{"compound": "c-Si", "system": "Ga on a lattice site neighboring Se on a lattice site (GaSi–SeSi), charge 0, spin 1/2, about C3v symmetry, nucleus: Si with 3 Si at 2.34 Å and 1 Se at 2.49 Å, with the most spin, mean of 3 alike", "method": "PBEsol on HSE06 geometries", "remark": "probably depends on the cell's size; the isotropic part lacks core polarization", "isotropic ²⁹Si hyperfine coupling a [MHz]": -16.6, "axial ²⁹Si hyperfine coupling b (A∥ = a + 2b) [MHz]": -9.35}
{"compound": "3C-SiC", "system": "B-for-C substitution neighboring a C monovacancy (BC–VC), 3C polytype, charge 0, spin 1/2, about Cs symmetry, nucleus: Si with 3 C at 1.86 to 1.91 Å, 3.19 Å from the atom with the most spin, mean of 2 alike", "method": "r2SCAN on HSE06 geometries", "remark": "the isotropic part lacks core polarization", "isotropic ²⁹Si hyperfine coupling a [MHz]": -132, "axial ²⁹Si hyperfine coupling b (A∥ = a + 2b) [MHz]": -16.4}
{"compound": "beta-Si3N4", "space_group": "P63/m", "system": "P on Si's site next to Ti on Si's site, charge 0, spin 1/2, about C1 symmetry, nucleus: Si with 4 N at 1.68 to 1.74 Å, 3.13 Å from the atom with the most spin", "method": "PBEsol on HSE06 geometries", "remark": "the isotropic part lacks core polarization", "isotropic ²⁹Si hyperfine coupling a [MHz]": -16.4, "axial ²⁹Si hyperfine coupling b (A∥ = a + 2b) [MHz]": -1.22}